* nickel dichloride (space group P-3m1, no. 164), under 3 GPa pressure: SCAN (remark: doubtful: it includes the strain energy of another functional's geometry) enthalpy relative to the R-3m structure 4.58 meV/atom
* gamma′-Co3Ta, under 5 GPa pressure: DFT (LDA) (remark: doubtful: it includes the strain energy of another functional's geometry) enthalpy relative to the R-3m structure 5.19 meV/atom